DFT results

At the DFT-r2SCAN level, orthorhombic caesium nitrite (space group Imm2, orthorhombic) shows a mean atomic volume of 25.4 Å3/atom.